| Crystal | Symmetry | System | Functional | Result |
|---|---|---|---|---|
| orthorhombic SrCaPt2Ga | Imm2, orthorhombic | -1.5% biaxial strain in the (010) plane, other dimensions held | SevenNet-0 (machine-learned potential) | energy relative to the unstrained cell 5.156 meV/atom; mean in-plane stress, positive in tension -2.492 GPa |
| cubic SrTiO3 | Pm-3m | +2.25% shear strain between [110] and [001] | r2SCAN+D3(BJ)-ATM | energy relative to the unstrained cell 2.313 meV/atom; shear stress 2.778 GPa |
| monoclinic NaAgF2 | P21/m, monoclinic | -1% uniaxial strain along [100] | r²SCAN | energy relative to the unstrained cell 0.275 meV/atom; uniaxial stress, positive in tension -0.669 GPa |
| MoSi2-type Ti2Pd | I4/mmm | -4.5% biaxial strain in the (100) plane, other dimensions held | PET-OMat-S (machine-learned potential) | energy relative to the unstrained cell 65.19 meV/atom; mean in-plane stress, positive in tension -15.97 GPa |
| triclinic MgCdGe2P3As | P1, triclinic | +4.5% uniaxial strain along [010] | PET-OMAD-S (machine-learned potential) | energy relative to the unstrained cell 8.592 meV/atom; uniaxial stress, positive in tension 2.795 GPa |
| trigonal GaAl5SbAs5 | P3m1, trigonal | -4.5% biaxial strain in the (0001) plane | r²SCAN | energy relative to the unstrained cell 53.92 meV/atom; mean in-plane stress, positive in tension -8.573 GPa |
| wurtzite GaAs | P63mc | +3% biaxial strain in the (11-20) plane, other dimensions held | PET-OMAD-S+D3(BJ) (machine-learned potential) | energy relative to the unstrained cell 19.59 meV/atom; mean in-plane stress, positive in tension 4.441 GPa |
| trigonal W3MoS2Se6 | P3m1, trigonal | -0.75% biaxial strain in the (0001) plane | rVV10 | energy relative to the unstrained cell 1.617 meV/atom; mean in-plane stress, positive in tension -1.692 GPa |
| cubic aluminum orthovanadate (AlVO4) | F-43m, cubic | -1% biaxial strain in the (001) plane | r²SCAN | energy relative to the unstrained cell 1.021 meV/atom; mean in-plane stress, positive in tension -0.780 GPa |
| cubic zinc(II) oxide (ZnO) | F-43m, cubic | -0.8% uniaxial strain along [110] | mBEEF | energy relative to the unstrained cell -0.662 meV/atom; uniaxial stress, positive in tension 0.049 GPa |
| tetragonal Pt2SSe | P-4m2, tetragonal | -3% uniaxial strain along [110] | SG4 | energy relative to the unstrained cell 1.630 meV/atom; uniaxial stress, positive in tension -0.846 GPa |
| tetragonal barium plumbate | - | +2% biaxial strain in the (100) plane, other dimensions held | r2SCAN+rVV10 | energy relative to the unstrained cell 10.62 meV/atom; mean in-plane stress, positive in tension 5.164 GPa |
| orthorhombic indium(III) phosphate (InPO4) | Cmmm, orthorhombic | +1.8% shear strain between [010] and [100] | r²SCAN | energy relative to the unstrained cell 0.444 meV/atom; shear stress 0.804 GPa |
| stannite CZGS | I-42m, tetragonal | -1.5% biaxial strain in the (001) plane | DFT-LDA | energy relative to the unstrained cell 2.811 meV/atom; mean in-plane stress, positive in tension -1.717 GPa |
| monoclinic Mg3VO4 | P2/c, monoclinic | -3.6% biaxial strain in the (100) plane | PET-OMat-S (machine-learned potential) | energy relative to the unstrained cell 29.27 meV/atom; mean in-plane stress, positive in tension -13.76 GPa |
| tetragonal Sn2PbSi | I-42d, tetragonal | +1% uniaxial strain along [110] | HSE | energy relative to the unstrained cell 0.745 meV/atom; uniaxial stress, positive in tension 0.728 GPa |
| orthorhombic strontium pyrotantalate (Sr2Ta2O7) | Cmcm, orthorhombic | +3.38% shear strain between [100] and [001] | SevenNet-l3i5+D3(BJ) (machine-learned potential) | energy relative to the unstrained cell 4.625 meV/atom; shear stress 3.097 GPa |
| orthorhombic Ga2Al3P4As | Imm2, orthorhombic | -1.2% biaxial strain in the (010) plane | DFT-LDA | energy relative to the unstrained cell 3.424 meV/atom; mean in-plane stress, positive in tension -2.197 GPa |
| SrCu2O2 | I41/amd | -2% uniaxial strain along [001] | PET-OMAD-S (machine-learned potential) | energy relative to the unstrained cell 2.509 meV/atom; uniaxial stress, positive in tension -2.873 GPa |
| monoclinic Ba2Cu3AgO4 | C2/m, monoclinic | +2% uniaxial strain along [010], other dimensions held | r2SCAN+rVV10 | energy relative to the unstrained cell 2.260 meV/atom; uniaxial stress, positive in tension 2.124 GPa |
| Mg2OS | Pmmn | +1.6% biaxial strain in the (001) plane, other dimensions held | PET-OMat-S (machine-learned potential) | energy relative to the unstrained cell 5.008 meV/atom; mean in-plane stress, positive in tension 3.386 GPa |
| monoclinic Zn2CdHgS3Se | Pm, monoclinic | -2.4% biaxial strain in the (001) plane | PET-OMAD-S (machine-learned potential) | energy relative to the unstrained cell 7.953 meV/atom; mean in-plane stress, positive in tension -2.364 GPa |
| tetragonal Sc2AlN3 | I4/mmm, tetragonal | +2% biaxial strain in the (001) plane | GGA-PBEsol | energy relative to the unstrained cell 10.27 meV/atom; mean in-plane stress, positive in tension 7.667 GPa |
| tetragonal KHI2 | I4/mcm, tetragonal | +3% biaxial strain in the (001) plane, other dimensions held | GGA-PBEsol | energy relative to the unstrained cell 5.746 meV/atom; mean in-plane stress, positive in tension 0.841 GPa |